{"formula": "non-crystalline SiO2 with 4.1 surface OH groups per square nanometer", "case": "reaction CH3O3S* + H2O → MeSO3H + OH* at a full inhibitor layer of methanesulfonic acid (bound by MeSO3H + OH* → CH3SO3* + H2O; 3.4 per nm²), surface cell area 1.45 nm², p = 10 Pa", "xc": "transition-state theory on r2SCAN+rVV10", "remark": "this method missed its lab check on layers' densities and losses; one patch of a glass that a learned potential made; the slab has a lower form", "Arrhenius E_a of the reaction from the adsorbed state at 250 °C [eV]": 0.81, "base-10 logarithm of the Arrhenius A factor for reaction from the adsorbed precursor state in s⁻¹ at 250 °C": 10.6, "log k (base 10, k in s⁻¹) for the surface reaction from the adsorbed state at 250 °C": 2.8, "log10(k_−1/s⁻¹) for the reverse step at 250 °C": 6.4, "E_A (Arrhenius) for volatile product desorption at 250 °C [eV]": 0.69, "log10 of the attempt frequency for desorption of the volatile product in s⁻¹ at 250 °C": 17.7}